With r²SCAN on HSE06 geometries, we obtain for B in an interstitial position (B_i) in 4H-silicon carbide (4H polytype, charge +2, spin 1/2, about C3v symmetry, nucleus: C with 4 Si at 1.88 to 1.90 Å, 4.22 Å from the atom with the most spin, mean of 3 alike) a N↑ − N↓ in the atom's Voronoi cell of 0.025 electrons.

Calculations on Ru in an interstitial position (Ru_i) in baddeleyite-type hafnium oxide (charge +2, spin 1, about Ci symmetry, nucleus: Hf with 7 O at 2.04 to 2.21 Å, 2.97 Å from the atom with the most spin, mean of 2 alike) with PBEsol on HSE06 geometries (remark: the ground state is unsure) yield a N↑ − N↓ in the atom's Voronoi cell of 0.000 electrons.

With DD-PBE0 on HSE06 geometries, we obtain for interstitial Ti in beta-Si3N4 [P63/m] (charge +2, spin 1, about S6 symmetry, nucleus: Si with 4 N at 1.72 to 1.75 Å, 4.54 Å from the atom with the most spin, mean of 6 alike) a N↑ − N↓ in the atom's Voronoi cell of 0.001 electrons.

Calculations on the H–O complex (H_i–O_i) in Si (silicon) (charge 0, spin 1/2, about Cs symmetry, nucleus: Si with 1 H at 1.56 Å, 1 O at 1.62 Å and 2 Si at 2.30 Å, 3.02 Å from the atom with the most spin) with DFT-HSE06 (remark: this charge is never the stable one; probably depends on the cell's size) yield a N↑ − N↓ in the atom's Voronoi cell of 0.080 electrons, a local s-channel spin population (PAW-sphere projection) of 0.010 electrons, a p-projected spin magnetization within the atom's PAW sphere of 0.036 electrons and an atomic d spin population ρ_d (PAW sphere) of 0.001 electrons.

With PBEsol on HSE06 geometries, we obtain for the F–H complex (F_O–H_i) in monoclinic zirconia [P2_1/c] (charge +1, spin 1/2, on the O site with 3 Zr at a mean 2.09 Å, about C1 symmetry, nucleus: Zr with 7 O at 2.07 to 2.31 Å, 3.31 Å from the atom with the most spin) (remark: this charge is never the stable one) a N↑ − N↓ in the atom's Voronoi cell of 0.066 electrons.

Calculations on the Sn–F complex (Sn_Si–F_i) in alpha-quartz silica (charge 0, spin 1/2, about C1 symmetry, nucleus: Sn with 4 O at 1.90 to 2.07 Å and 1 F at 2.02 Å, part of the defect, 2.07 Å from the atom with the most spin) with DFT-HSE06 (remark: HSE06, which gave the structure, may spread the hole too far) yield a N↑ − N↓ in the atom's Voronoi cell of -0.010 electrons, a local s-channel spin population (PAW-sphere projection) of -0.005 electrons, a p-projected spin magnetization within the atom's PAW sphere of -0.009 electrons and an atomic d spin population ρ_d (PAW sphere) of -0.003 electrons.